First-principles data

## zinc-blende carborundum, iron replacing silicon (Fe_Si), +1 charge state with 1 unpaired e⁻
r2SCAN + T-matrix results
remark: not checked against measurements; the defect's scattering is probably a little low; a charged defect's resonance can depend on the cell's size; leaves out scattering by the defect's spin or reorientation
lowest-lying phonon scattering resonance frequency, phase-shift derived, sharp or broad: 6.5 THz

## carbon (space group Fd3̄m, cubic), substitutional calcium impurity (Ca_C), defect charge of -2
HSE06 (partly with r2SCAN force constants) + T-matrix results
remark: not checked against measurements; from a small supercell, whose images affect the defect strongly
lowest-lying phonon scattering resonance frequency, phase-shift derived, sharp or broad: 4.0 THz

## IGZO (space group R3m, rhombohedral), gold replacing zinc (Au_Zn), ordered approximant, net defect charge +1 e
r2SCAN + T-matrix results
remark: not checked against measurements; the defect's scattering is probably a little low; a charged defect's resonance can depend on the cell's size; the real, disordered material conducts heat much less well
lowest-lying phonon scattering resonance frequency, phase-shift derived, sharp or broad: 2.1 THz